Simulation summary

We ran DFT (PBEsol) on AgCuHgSe2SiTe2 (space group C2) and found that its density of states within about 0.2 eV of the Fermi energy is 0.078 states/eV per atom.
When stannite-type CuMn2InSe4 (space group I-42m) (-0.5% uniaxial strain along [110]) is calculated with r2SCAN meta-GGA (remark: doubtful), the hole conductivity effective mass (directional harmonic mean) is 1.258 m_e.
We ran sX-LDA on Ru (+1.6% biaxial strain in the (0001) plane) and found that its density of states within about 0.2 eV of the Fermi energy is 0.679 states/eV per atom and its average vF is 8.589 10⁵ m/s.
When Cd5MgSe3Te3 (space group Pm) is calculated with DFT (PBEsol), the hole conductivity effective mass (directional harmonic mean) is 0.178 m_e.
When CaO9Ta7 (space group P4/mmm) is calculated with DFT-LDA (remark: doubtful: it includes the strain energy of another functional's geometry), the E_form is -2.61 eV/atom.
We ran SevenNet-l3i5 (machine-learned potential) on FeHf5Mo4 (space group P4/mmm) and found that its E_form is -0.18 eV/atom.
We ran DFT (PBEsol) on PdLi8 (space group I4/mmm) and found that its density of states within about 0.2 eV of the Fermi energy is 0.396 states/eV per atom.
We ran r2SCAN+D3(BJ) on NbS2Se4Sn2 (space group P3m1) (+1.2% biaxial strain in the (0001) plane) and found that its a-axis lattice constant is 3.646 Å, its unit cell dimension c is 18.81 Å, its D_calc is 5.446 g/cm^3, its mean nearest-neighbour distance is 2.668 Å, its shortest Se–X distance (X in the first shell) is 2.716 Å and its longest Se bond length in the first coordination shell is 3.456 Å.
When Cl6LiNaSn2 (space group R3) is calculated with DFT (PBEsol), the wavenumber of the lowest-lying optical phonon at the Brillouin zone centre (negative if imaginary) is 55.63 cm-1, the mean electronic dielectric constant ε∞ is 3.923, the orientationally averaged refractive index in the long-wavelength limit is 1.981 and the Δn (ne − no) is -0.011.
When GePt3Sc (space group P4mm) is calculated with HISS, the density of states within about 0.2 eV of the Fermi energy is 0.310 states/eV per atom.
We ran rev-vdW-DF2 on Br5HfITl2 (space group I4mm) and found that its me* is 1.14 m_e.
When Ga2InMg3Pd2Ru (space group Amm2) is calculated with r2SCAN meta-GGA, the cell volume per atom is 16.9 Å3/atom.